Simulation summary

beta-gallium oxide [C2/m, monoclinic], (C_O + Zr_Ga) complex, charge -1, on the Ga site with 6 O at 1.94 to 2.08 Å and the O site with 4 Ga at 1.87 to 2.08 Å, atom: Ga with 1 C at 1.93 Å and 5 O at 1.93 to 2.46 Å, 1.9 Å from the defect by r2SCAN => Bader charge of Ga (ground state) 1.77 e, change in the Bader charge of Ga (from the perfect crystal) -0.23 e